the gas-phase dissociation Zr(tBu)Cl3 → Zr(tBu)Cl2 + Cl by r2SCAN-D4//ωB97X-D3(BJ) (remark: not checked against measurements) → BDE(0 K) 5.06 eV
dissociation of SO2Cl2 into SOCl2 and O in the gas phase by r2SCAN-D4//ωB97X-D3(BJ) (remark: not checked against measurements) → BDE(0 K) 4.09 eV
dissociation of SiF3(SH) into SiF2(SH) and F in the gas phase by B2GP-PLYP-D3(BJ)//ωB97X-D3(BJ) (remark: not checked against measurements) → BDE(0 K) 6.79 eV
dissociation of GaCl2(OH) into GaCl(OH) and Cl in the gas phase by CCSD(T)//ωB97X-D3(BJ) (remark: not checked against measurements) → BDE(0 K) 4.24 eV
dissociation of LuOF into LuF and O in the gas phase by r2SCAN-D4//ωB97X-D3(BJ) (remark: not checked against measurements) → BDE(0 K) 5.66 eV
the gas-phase dissociation AlH2(iBu) → AlH(iBu) + H by PBE0-D3(BJ)//ωB97X-D3(BJ) (remark: not checked against measurements) → BDE(0 K) 3.36 eV
dissociation of CHFCl into CHF and Cl in the gas phase by ωB97M-V//ωB97X-D3(BJ) (remark: not checked against measurements) → BDE(0 K) 3.43 eV
the gas-phase dissociation WO(OMe)2 → WO(OMe) + OCH3 by CCSD(T)//ωB97X-D3(BJ) (remark: not checked against measurements) → BDE(0 K) 4.98 eV
the gas-phase dissociation Pt(CO)2(PF3) → Pt(CO)2 + PF3 by ωB97M-V//ωB97X-D3(BJ) (remark: not checked against measurements) → BDE(0 K) 1.05 eV
gas-phase dissociation SnCl2(NEt2) → SnCl2 + NEt2 by r2SCAN-D4//ωB97X-D3(BJ) (remark: not checked against measurements) → BDE(0 K) 1.08 eV
gas-phase dissociation SiH3(iPr) → SiH2(iPr) + H by PBE0-D3(BJ)//ωB97X-D3(BJ) (remark: not checked against measurements) → BDE(0 K) 3.72 eV
gas-phase dissociation TiCl3(StBu) → TiCl3 + StBu by ωB97M-V//ωB97X-D3(BJ) (remark: not checked against measurements) → BDE(0 K) 2.50 eV
gas-phase Mo(C2H4)(CO)2 fragmentation yielding Mo(CO)2 and C2H4 by ωB97M-V//ωB97X-D3(BJ) (remark: not checked against measurements; a ground state's spin is unsure) → BDE(0 K) 1.86 eV
gas-phase dissociation GaCl(OMe) → GaCl + OCH3 by ωB97M-V//ωB97X-D3(BJ) (remark: not checked against measurements) → BDE(0 K) 1.34 eV
gas-phase dissociation BH2(NMe2) → BH(NMe2) + H by r2SCAN-D4//ωB97X-D3(BJ) (remark: not checked against measurements) → BDE(0 K) 4.30 eV
dissociation of ReOF5 into ReOF4 and F in the gas phase by ωB97M-V//ωB97X-D3(BJ) (remark: not checked against measurements) → BDE(0 K) 2.58 eV